Calculations on YScTaNbO8 (space group P2) with r2SCAN yield a shortest distance from Y to its first shell of neighbours of 2.198 Å and a longest distance from Y to its first shell of neighbours of 2.356 Å.